Calculated properties

1. RbDyS2 (space group R-3m): r2SCAN+rVV10 vibrational free energy at 50 K 29 meV/atom, vibrational free energy at 100 K 24 meV/atom, vibrational free energy at 200 K 3 meV/atom, vibrational free energy at 298 K -29 meV/atom, vibrational free energy at 600 K -169 meV/atom, vibrational free energy at 1000 K -416 meV/atom
2. InTi4N3 (space group P63/mmc): r²SCAN theoretical energy gap 0.00 eV
3. hexagonal SiC (space group P6₃mc), at 600 K: r²SCAN upper cut-off frequency enclosing 50% of the integrated spectral thermal conductivity κ(ω) for 100 nm grains 291 1/cm, upper cut-off frequency enclosing 90% of the integrated spectral thermal conductivity κ(ω) for 100 nm grains 468 1/cm
4. orthorhombic Rb₂MgTe₂ (space group Ibam): r2SCAN+rVV10 mean Rb on-site force constant 24 N/m, mean Mg on-site force constant 81 N/m, mean Te on-site force constant 63 N/m
5. cubic Sc₂(CO₃)₃ (space group I2₁3), negative charge carriers (e⁻): HSE06 + SOC (remark: The electrons are so heavy that they may hop rather than move in bands, which the calculation assumes) S at carrier concentration 1e+18 cm⁻³ and T = 600 K -841 μV K⁻¹, S at carrier concentration 1e+19 cm⁻³ and T = 600 K -642 μV K⁻¹, S at carrier concentration 1e+20 cm⁻³ and T = 600 K -444 μV K⁻¹, S at carrier concentration 1e+21 cm⁻³ and T = 600 K -245 μV K⁻¹
6. Bi2MgS4 (space group C2/m): HSE06 + SOC intrinsic S at T = 900 K (DOS scattering model) -682 μV K⁻¹
7. C7H3N2NaO6 (space group P3121): r2SCAN and r2SCAN+rVV10 (remark: signs depend on the cell's orientation) linear electro-optic coefficient r11 -1.18 pm/V, linear electro-optic coefficient r41 -0.28 pm/V
8. rhombohedral Bi₂TeSe₂ (space group R3m): r2SCAN and r2SCAN+rVV10 highest longitudinal-optic (LO) polar mode frequency 171 1/cm
9. Cu2ZnSiTe2S2 (space group C2), at 600 K: r²SCAN phonon frequency at which cumulative κ_lat reaches 50% of the total 35 1/cm, phonon frequency at which cumulative κ_lat reaches 90% of the total 56 1/cm
10. pyrite-type ZnS₂: r²SCAN αe 1.15, polaron binding energy E_pol (electron) 34 meV, polaron effective mass m*p (electron) 0.66 m0, Fröhlich polaron coupling constant for holes 1.28, polaron binding energy for holes 37 meV, polaronic hole mass 0.69 m0
11. γ-SeO₂ (space group Pmc2₁): r2SCAN+rVV10 r.m.s. amplitude of vibration of selenium parallel to the a axis at 298 K 0.106 Å, rms vibrational amplitude of Se in the b direction at 298 K 0.110 Å, rms displacement of Se along c at 298 K 0.109 Å, r.m.s. amplitude of vibration of oxygen parallel to the a axis at 298 K 0.129 Å, rms vibrational amplitude of O in the b direction at 298 K 0.137 Å, rms displacement of O along c at 298 K 0.135 Å
12. orthorhombic Na₂GeO₃ (space group Cmc2₁), at 600 K: r²SCAN lattice thermal conductivity κL 2.6 W m⁻¹ K⁻¹, κ_lat without phonon-isotope scattering 2.6 W m⁻¹ K⁻¹, lattice thermal conductivity of a polycrystal with 100 nm grains 2.2 W m⁻¹ K⁻¹, lattice contribution to the thermal diffusivity 0.92 mm²/s, heat capacity at constant volume (Cv) 2.80 MJ/(m³ K), Cv-weighted anharmonic phonon linewidth as % of frequency 6.3
13. trigonal BaMn(PO₄)₂ (space group P3̄), at 300 K: r2SCAN+U median group velocity of heat-carrying phonons along the direction of lowest thermal conductivity 2.4 km/s, median phonon scattering time for heat-carrying modes in the direction of poorest heat conduction 10 ps
14. ZrGeO4 (space group I41/a): r²SCAN constant-volume temperature coefficient of the bandgap at 300 K -0.64 meV/K, explicit (electron-phonon) part of the zero-point shift of Eg -539 meV, fixed-lattice el-ph ΔEg(300 K) including ZPR -634 meV
15. Cu2ZnSnS4 (space group P-42m), electrons: r2SCAN + SOC (remark: The undoped crystal's own electrons and holes change the coefficient by 10 μV/K or more up to 10¹⁸ per cm³ at 300 K, up to 10¹⁹ at 600 K and up to 10²⁰ at 900 K, and the second set's often at heavier doping and lower temperature too. Those values hang on the gap, and on giving electrons and holes the same relaxation time. r2SCAN usually makes a gap too narrow. HSE06 gives these bands a gap of 0.98 eV) peak τ-scaled power factor σS²/τ at 300 K under the constraint abs(S) ≥ 100 μV K⁻¹ 2.9 ×10¹⁰ W/(m K² s)
16. NaTmS2 (space group R-3m), at 600 K: r²SCAN heat-carrier mean free path (median) 9.2 nm, median phonon group velocity (heat-carrying modes) 2.3 km/s, median τ of heat-carrying phonons 4.2 ps